DFT results

We ran r2SCAN on MnCo2Al3 (P4/mmm) and found that its lightness in the CIE L*a*b* color space is 74, its a* (CIELAB colour) is 0.00, its colour coordinate b* is 4 and its chroma in the CIE L*a*b* colour space is 4.
When TaCoSi (Pnma) is calculated with r2SCAN, the lightness in the CIE L*a*b* color space is 77, the a* (CIELAB colour) is 0.00, the colour coordinate b* is 2 and the chroma in the CIE L*a*b* colour space is 2.
We ran r2SCAN on ErCu2Si2 (I4/mmm) and found that its lightness in the CIE L*a*b* color space is 75, its a* (CIELAB colour) is 6, its colour coordinate b* is 1 and its chroma in the CIE L*a*b* colour space is 6.
We ran r2SCAN on HgCd5O6 (C2/m) and found that its lightness in the CIE L*a*b* color space is 55, its a* (CIELAB colour) is 0.00, its colour coordinate b* is 0.00 and its chroma in the CIE L*a*b* colour space is 0.00.
When Mg5Cu4Zn (P4/mmm) is calculated with r2SCAN, the lightness in the CIE L*a*b* color space is 94, the a* (CIELAB colour) is -1, the colour coordinate b* is 1 and the chroma in the CIE L*a*b* colour space is 2.
When ZrNi2 (Cmcm) is calculated with r2SCAN, the lightness in the CIE L*a*b* color space is 81, the a* (CIELAB colour) is 1, the colour coordinate b* is 0.00 and the chroma in the CIE L*a*b* colour space is 1.
We ran r2SCAN on MnRhCuZn (I-4m2) and found that its lightness in the CIE L*a*b* color space is 83, its a* (CIELAB colour) is 2, its colour coordinate b* is 0.00 and its chroma in the CIE L*a*b* colour space is 2.
When Mg3IrAg (Cmcm) is calculated with r2SCAN, the lightness in the CIE L*a*b* color space is 80, the a* (CIELAB colour) is 4, the colour coordinate b* is 7 and the chroma in the CIE L*a*b* colour space is 8.
When Sc2Pd4GaSi (Amm2) is calculated with r2SCAN, the lightness in the CIE L*a*b* color space is 75, the a* (CIELAB colour) is 1, the colour coordinate b* is 4 and the chroma in the CIE L*a*b* colour space is 4.
When Mg5Ir6Sn (Cmmm) is calculated with r2SCAN, the lightness in the CIE L*a*b* color space is 76, the a* (CIELAB colour) is -3, the colour coordinate b* is 2 and the chroma in the CIE L*a*b* colour space is 4.
We ran r2SCAN on TaMoIr6 (P4/mmm) and found that its lightness in the CIE L*a*b* color space is 83, its a* (CIELAB colour) is 0.00, its colour coordinate b* is -1 and its chroma in the CIE L*a*b* colour space is 1.
When ZnPtRh2O6 (Cmmm) is calculated with r2SCAN, the lightness in the CIE L*a*b* color space is 60, the a* (CIELAB colour) is -3, the colour coordinate b* is -6 and the chroma in the CIE L*a*b* colour space is 7.
When Sc6IrGe2 (P-62m) is calculated with r2SCAN, the lightness in the CIE L*a*b* color space is 71, the a* (CIELAB colour) is -1, the colour coordinate b* is 1 and the chroma in the CIE L*a*b* colour space is 2.
We ran r2SCAN on Pd8GaBi2 (C2/m) and found that its lightness in the CIE L*a*b* color space is 81, its a* (CIELAB colour) is 1, its colour coordinate b* is 5 and its chroma in the CIE L*a*b* colour space is 5.
We ran r2SCAN on ScPdAu6 (C2/m) and found that its lightness in the CIE L*a*b* color space is 76, its a* (CIELAB colour) is 2, its colour coordinate b* is -3 and its chroma in the CIE L*a*b* colour space is 3.
When Sc4MgPdZn2 (R-3m) is calculated with r2SCAN, the lightness in the CIE L*a*b* color space is 77, the a* (CIELAB colour) is -3, the colour coordinate b* is 4 and the chroma in the CIE L*a*b* colour space is 5.